crystal; space group; theory; bulk modulus [GPa]
Al2Ta3C5; C2/m; PET-MAD-S 1.6 (machine-learned potential); 277